Simulation summary

| Crystal | Case | Theory | Remark | Result |
|---|---|---|---|---|
| gas-phase silylation reaction WOCl4 + SiH4 → WO(SiH3)Cl3 + HCl | - | r2SCAN-D4//ωB97X-D3(BJ) | not checked against measurements | reaction enthalpy at 298 K 80.6 kJ/mol |
| the gas-phase reaction SiH3(OtBu) → SiH3(OH) + Me2C=CH2 | - | ωB97M-V//PBE0-D3(BJ) | not checked against measurements | reaction enthalpy at 298 K 61.5 kJ/mol; Gibbs energy of reaction at 298 K and 1 bar 11 kJ/mol; Gibbs energy of reaction at 500 K and 1 bar -25 kJ/mol; Gibbs energy of reaction at 700 K and 1 bar -60 kJ/mol |
| gas-phase reaction TiCp(OMe)3 + SiH4 → TiCpH(OMe)2 + SiH3(OMe) | - | r2SCAN-D4//PBE0-D3(BJ) | not checked against measurements | reaction enthalpy at 298 K 52.9 kJ/mol |
| bimolecular gas-phase exchange Rh(CH2CHCH2)3 + Al(C2H5)3 → Rh(CH2CHCH2)2(C2H5) + Al(CH2CHCH2)(C2H5)2 | - | PW6B95-D3(BJ)//ωB97X-D3(BJ) | not checked against measurements | reaction enthalpy at 298 K 34.9 kJ/mol |
| gas-phase reaction IrCp(cod) + NH3 → Ir(NH2)(cod) + CpH | cod: 1,5-cyclooctadiene | ωB97M-V//PBE0-D3(BJ) | not checked against measurements; a species has a lower, rearranged form | reaction enthalpy at 298 K 232.5 kJ/mol; Gibbs energy of reaction at 298 K and 1 bar 221 kJ/mol; Gibbs energy of reaction at 500 K and 1 bar 212 kJ/mol; Gibbs energy of reaction at 700 K and 1 bar 204 kJ/mol |
| gas-phase reaction SiMe(OMe)3 + HF → SiF(OMe)3 + CH4 | - | CCSD(T)//PBE0-D3(BJ) | - | reaction enthalpy at 298 K -152.7 kJ/mol |
| gas-phase reaction W(O)HCl3 → WOCl2 + HCl | - | PBE0-D3(BJ) | not checked against measurements; a ground state's spin is unsure | reaction enthalpy at 298 K 155.4 kJ/mol; reaction entropy at 298 K and 1 bar 160 J/(mol K) |
| gas-phase protolysis Rh(cod)Cp + CH3OH → Rh(CH3O)(cod) + CpH | cod: 1,5-cyclooctadiene | ωB97M-V//ωB97X-D3(BJ) | this method missed its lab check on transition metals' reaction enthalpies | reaction enthalpy at 298 K 162.0 kJ/mol; Gibbs energy of reaction at 100 °C and 1 bar 158.2 kJ/mol; Gibbs energy of reaction at 200 °C and 1 bar 157.0 kJ/mol; Gibbs energy of reaction at 300 °C and 1 bar 155.9 kJ/mol; Gibbs energy of reaction at 400 °C and 1 bar 154.7 kJ/mol |
| the gas-phase protolysis WOCl4 + HCOOH → WO(HCOO)Cl3 + HCl | - | ωB97M-V//ωB97X-D3(BJ) | this method missed its lab check on transition metals' reaction enthalpies | reaction enthalpy at 298 K -10.3 kJ/mol; Gibbs energy of reaction at 100 °C and 1 bar -1.7 kJ/mol; Gibbs energy of reaction at 200 °C and 1 bar 0.3 kJ/mol; Gibbs energy of reaction at 300 °C and 1 bar 2.2 kJ/mol; Gibbs energy of reaction at 400 °C and 1 bar 3.9 kJ/mol |
| reaction of SiF4 with HCl to form SiClF3 and HF in the gas phase | - | r2SCAN-D4//ωB97X-D3(BJ) | - | reaction enthalpy at 298 K 57.4 kJ/mol |
| gas-phase reaction Ga(OiPr) → Ga(OH) + propene | - | ωB97M(2)//PBE0-D3(BJ) | not checked against measurements | reaction enthalpy at 298 K 58.8 kJ/mol |
| the gas-phase reaction AlCl2(NHtBu) → AlCl2(NH2) + Me2C=CH2 | - | PBE0-D3(BJ) | not checked against measurements | reaction enthalpy at 298 K 65.2 kJ/mol; reaction entropy at 298 K and 1 bar 181 J/(mol K) |